{"compound": "monoclinic RbVOCl4", "space_group": "C2", "method": "GGA-PBEsol", "bulk modulus K [GPa]": 9}